Calculated properties

At the r²SCAN+rVV10 level, hexagonal NbN (10-10) on face-centered cubic Au (100) shows a work per unit area to separate the interface into two free surfaces of 1.75 J m-2, a shortest interfacial contact distance of 2.23 Å and a work function of the film minus that of the substrate of 0.531 eV.